{"formula": "monoclinic CaLiMgN3Si", "sg": "No. 12", "case": "electron carriers", "xc": "HSE06 + spin-orbit coupling", "Seebeck coefficient at 600 K (doping 1e+18 per cm³) [μV/K]": -602, "Seebeck coefficient at 600 K (doping 1e+19 per cm³) [μV/K]": -407, "Seebeck coefficient at 600 K (doping 1e+20 per cm³) [μV/K]": -227, "Seebeck coefficient at 600 K (doping 1e+21 per cm³) [μV/K]": -88}
{"formula": "PbCl2-type S2Th", "case": "free holes", "xc": "r2SCAN + spin-orbit coupling", "Seebeck coefficient at 600 K (doping 1e+18 per cm³) [μV/K]": 612, "Seebeck coefficient at 600 K (doping 1e+19 per cm³) [μV/K]": 418, "Seebeck coefficient at 600 K (doping 1e+20 per cm³) [μV/K]": 245, "Seebeck coefficient at 600 K (doping 1e+21 per cm³) [μV/K]": 114}
{"formula": "orthorhombic Ca3P4", "sg": "No. 43", "case": "free holes", "xc": "HSE06 + spin-orbit coupling", "Seebeck coefficient at 600 K (doping 1e+18 per cm³) [μV/K]": 722, "Seebeck coefficient at 600 K (doping 1e+19 per cm³) [μV/K]": 524, "Seebeck coefficient at 600 K (doping 1e+20 per cm³) [μV/K]": 326, "Seebeck coefficient at 600 K (doping 1e+21 per cm³) [μV/K]": 132}
{"formula": "4H-AlN", "sg": "No. 186", "case": "free holes", "xc": "r2SCAN + spin-orbit coupling", "Seebeck coefficient at 600 K (doping 1e+18 per cm³) [μV/K]": 742, "Seebeck coefficient at 600 K (doping 1e+19 per cm³) [μV/K]": 544, "Seebeck coefficient at 600 K (doping 1e+20 per cm³) [μV/K]": 351, "Seebeck coefficient at 600 K (doping 1e+21 per cm³) [μV/K]": 186}
{"formula": "cubic CaO6Sr2W", "case": "electron carriers", "xc": "HSE06 + spin-orbit coupling", "Seebeck coefficient at 600 K (doping 1e+18 per cm³) [μV/K]": -738, "Seebeck coefficient at 600 K (doping 1e+19 per cm³) [μV/K]": -540, "Seebeck coefficient at 600 K (doping 1e+20 per cm³) [μV/K]": -342, "Seebeck coefficient at 600 K (doping 1e+21 per cm³) [μV/K]": -153}
{"formula": "monoclinic C2Ca-III", "case": "electron carriers", "xc": "HSE06 + spin-orbit coupling", "Seebeck coefficient at 600 K (doping 1e+18 per cm³) [μV/K]": -575, "Seebeck coefficient at 600 K (doping 1e+19 per cm³) [μV/K]": -378, "Seebeck coefficient at 600 K (doping 1e+20 per cm³) [μV/K]": -190, "Seebeck coefficient at 600 K (doping 1e+21 per cm³) [μV/K]": -58}
{"formula": "orthorhombic Ge2S3", "sg": "No. 62", "case": "free holes", "xc": "HSE06 + spin-orbit coupling", "Seebeck coefficient at 600 K (doping 1e+18 per cm³) [μV/K]": 602, "Seebeck coefficient at 600 K (doping 1e+19 per cm³) [μV/K]": 404, "Seebeck coefficient at 600 K (doping 1e+20 per cm³) [μV/K]": 215, "Seebeck coefficient at 600 K (doping 1e+21 per cm³) [μV/K]": 63}
{"formula": "GaTe", "sg": "R3m", "case": "electrons", "xc": "HSE06 + spin-orbit coupling", "Seebeck coefficient at 600 K (doping 1e+18 per cm³) [μV/K]": -526, "Seebeck coefficient at 600 K (doping 1e+19 per cm³) [μV/K]": -330, "Seebeck coefficient at 600 K (doping 1e+20 per cm³) [μV/K]": -151, "Seebeck coefficient at 600 K (doping 1e+21 per cm³) [μV/K]": -58}
{"formula": "chalcopyrite As2GeMg", "case": "electron carriers", "xc": "r2SCAN + spin-orbit coupling", "Seebeck coefficient at 600 K (doping 1e+18 per cm³) [μV/K]": -398, "Seebeck coefficient at 600 K (doping 1e+19 per cm³) [μV/K]": -249, "Seebeck coefficient at 600 K (doping 1e+20 per cm³) [μV/K]": -196, "Seebeck coefficient at 600 K (doping 1e+21 per cm³) [μV/K]": -106}
{"formula": "K2NiF4-type Ca2O4Si", "case": "electron carriers", "xc": "r2SCAN + spin-orbit coupling", "Seebeck coefficient at 600 K (doping 1e+18 per cm³) [μV/K]": -525, "Seebeck coefficient at 600 K (doping 1e+19 per cm³) [μV/K]": -328, "Seebeck coefficient at 600 K (doping 1e+20 per cm³) [μV/K]": -148}
{"formula": "grumiplucite (Bi2HgS4)", "case": "free holes", "xc": "HSE06 + spin-orbit coupling", "Seebeck coefficient at 600 K (doping 1e+18 per cm³) [μV/K]": 608, "Seebeck coefficient at 600 K (doping 1e+19 per cm³) [μV/K]": 413, "Seebeck coefficient at 600 K (doping 1e+20 per cm³) [μV/K]": 240, "Seebeck coefficient at 600 K (doping 1e+21 per cm³) [μV/K]": 136}
{"formula": "orthorhombic Ba2Si", "sg": "No. 62", "case": "free holes", "xc": "HSE06 + spin-orbit coupling", "Seebeck coefficient at 600 K (doping 1e+18 per cm³) [μV/K]": 144, "Seebeck coefficient at 600 K (doping 1e+19 per cm³) [μV/K]": 314, "Seebeck coefficient at 600 K (doping 1e+20 per cm³) [μV/K]": 160, "Seebeck coefficient at 600 K (doping 1e+21 per cm³) [μV/K]": 87}